{"compound": "RuWN2", "space_group": "P63/mmc", "system": "no spin", "method": "r2SCAN+rVV10", "ΔH_f [eV per atom]": 0.16}
{"compound": "CoS", "space_group": "F-43m", "system": "temperature: 300", "method": "Boltzmann equation in r2SCAN", "r2SCAN BTE mode-averaged phonon linewidth normalized by frequency at 300 K [%]": 0.80, "fraction of the phonon thermal conductivity carried by interband tunneling at 300 K (r2SCAN BTE) [%]": 0.00}
{"compound": "ZnBe2Te3", "space_group": "P3m1", "method": "r2SCAN+rVV10", "theoretical density [g/cc]": 5.31, "signed distance to the hull of all other phases (positive above) [meV atom⁻¹]": 25, "cohesive energy per atom [eV per atom]": 3.29}
{"compound": "Fe2Cr3O12", "space_group": "P2_1/c", "system": "temperature: 300", "method": "DFT-r2SCAN", "4-phonon to total scattering rate ratio for heat-carrying modes (phonon BTE, r2SCAN, 300 K) [%]": 39.0, "phonon MFP at 50% of cumulative κ_L at 300 K from the Boltzmann transport equation with r2SCAN [nm]": 2.4}
{"compound": "Hf3Ta2Si3B", "space_group": "P63/mcm", "method": "DFT-r2SCAN", "total magnetic moment per atom [μB per atom]": 0.00}
{"compound": "RhVO4", "space_group": "P4_3", "method": "DFT-r2SCAN", "total magnetic moment per atom [μB per atom]": 0.00}
{"compound": "wolframite-type FeVO4(111)", "space_group": "P2/c", "method": "r2SCAN+U", "surface energy γ [J/m²]": 0.81}
{"compound": "Lu2O2Se", "space_group": "P-3m1", "method": "r2SCAN+rVV10", "ΔH_f [eV per atom]": -3.40}
{"compound": "AgBi2Cu3O7", "space_group": "P2/m", "method": "DFT-r2SCAN", "remark": "the magnetic order is undecided", "total magnetic moment per atom [μB per atom]": 0.06}
{"compound": "AgAlGeO4", "space_group": "I-4", "method": "r2SCAN+rVV10", "atomic volume [Å³/atom]": 14.0}
{"compound": "Ti5Ge2N8", "space_group": "Cmmm", "method": "DFT-r2SCAN", "K_0 [GPa]": 257}
{"compound": "GaGeTe3", "space_group": "R3m", "method": "r2SCAN+D4", "K_0 [GPa]": 28}
{"compound": "kesterite-type Ag2ZnGeSe4", "system": "temperature: 600, bands: hse06, carriers: electrons, doping: 19", "method": "strained cells' levels (r2SCAN, without spin-orbit coupling)", "conduction-band deformation potential [eV]": 5.1}
{"compound": "LaMg2VN4", "space_group": "P3_121", "method": "DFT-r2SCAN", "signed distance to the hull of all other phases (positive above) [meV atom⁻¹]": 14}
{"compound": "FeNiSi4", "space_group": "I4_1/amd", "method": "DFT-r2SCAN", "upshift of the highest-wavenumber Raman line at 1% compressive linear strain [cm^-1]": 24.8}
{"compound": "MgHf3S6", "space_group": "C2/m", "method": "r2SCAN+rVV10", "total magnetic moment per atom [μB per atom]": 0.00}
{"compound": "Nb2TcSe", "space_group": "P4/nmm", "method": "DFT-r2SCAN", "calculated bandgap energy [eV]": 0.00}
{"compound": "Ru4GaGe3", "space_group": "P4/mmm", "method": "r2SCAN+rVV10", "theoretical density [g/cc]": 10.68, "signed distance to the hull of all other phases (positive above) [meV atom⁻¹]": 9, "cohesive energy per atom [eV per atom]": 5.55, "total density of states (TDOS) at E_F [per eV per atom]": 0.21}
{"compound": "SrNb2O4", "space_group": "Pbcm", "method": "DFT-r2SCAN", "LTC in the direction of easiest heat flow at 300 K from the phonon Boltzmann equation at the r2SCAN level [W/m-K]": 28.88}
{"compound": "HP-Bi2O3", "space_group": "P31c", "method": "DD-RSH-CAM with spin-orbit coupling", "calculated bandgap energy [eV]": 2.86, "lab value": "Bi2O3 (phase not stated): band gap = 2.8 eV (n-type)"}
{"compound": "AgZn3", "space_group": "P6_3/mmc", "method": "DFT-r2SCAN", "atomic volume [Å³/atom]": 14.8}
{"compound": "CeV4O12(101)", "space_group": "I4_1/acd", "method": "DFT-r2SCAN", "surface energy γ [J/m²]": 0.56}
{"compound": "Na11Ca2Sc2As3", "space_group": "P-3m1", "system": "spin-orbit: if heavy", "method": "DFT-r2SCAN", "ρ_ph(300 K) along the best-conducting direction (r2SCAN, SOC-corrected where applicable) [uOhm cm]": 5.79, "ratio of worst-direction to best-direction resistivity in r2SCAN, after any SOC correction": 57.58, "ρ_ph(77 K) from Ziman's formula (r2SCAN, with any SOC correction) [uOhm cm]": 1.68, "phonon-limited TCR at 300 K (r2SCAN, including any SOC correction) [% per K]": 0.348, "Drude relaxation time at 300 K [fs]": 33.2, "Drude plasma frequency calculated with r2SCAN [eV]": 4.14}
{"compound": "Zr3Sn5O16", "space_group": "Cmmm", "method": "DFT-r2SCAN", "ΔH_f [eV per atom]": -2.54}
{"compound": "Cr2F5", "space_group": "C2/c", "system": "temperature: 300", "method": "Boltzmann equation in PET-OMat, on a structure that the potential relaxed and DFT didn't", "remark": "without scattering by spins", "phononic thermal conductivity κ_ph parallel to the crystallographic b axis at 300 K from the BTE with a machine learning potential (MLP) [W/m-K]": 3.49, "lattice thermal conductivity along the c axis at 300 K (BTE, MLIP) [W/m-K]": 3.19}
{"compound": "Ta2BC", "space_group": "Cmcm", "system": "spin-orbit: if heavy", "method": "the bands' velocities (r2SCAN, with PBEsol's spin-orbit correction)", "Drude plasma energy at the r2SCAN level, with any correction for the spin-orbit interaction [eV]": 4.87}
{"compound": "Sr4PtAs2", "space_group": "I-42d", "system": "temperature: 600, bands: hse06, carriers: electrons, doping: 19", "method": "strained cells' levels (r2SCAN, without spin-orbit coupling)", "conduction-band deformation potential [eV]": 2.0}
{"compound": "CuFe4AlS8", "space_group": "F-43m", "method": "DFT-r2SCAN", "total magnetic moment per atom [μB per atom]": 0.00}
{"compound": "TiSeS", "space_group": "R3m", "method": "r2SCAN+rVV10", "shear elastic modulus [GPa]": 31, "Young's modulus of elasticity [GPa]": 77}
{"compound": "Mg2HfB6", "space_group": "Cmmm", "method": "DFT-PBEsol", "phonon contribution to the resistivity at T = 300 K along the best-conducting axis [uOhm cm]": 7.01, "maximum-to-minimum directional resistivity ratio": 1.85, "phonon-limited electrical resistivity at 77 K from the Ziman formula [uOhm cm]": 0.52, "relative temperature coefficient of the electron-phonon resistivity, d(ln ρ)/dT, at 300 K [% per K]": 0.563, "Drude relaxation time at 300 K [fs]": 21.1, "PBEsol plasma energy [eV]": 4.92}
{"compound": "CaPd3Se4", "space_group": "Pm-3n", "method": "DFT-r2SCAN", "shear elastic modulus [GPa]": 23, "Young's modulus of elasticity [GPa]": 64}
{"compound": "NaAlCr4O8(311)", "space_group": "F-43m", "method": "r2SCAN+U", "surface energy γ [J/m²]": 1.38}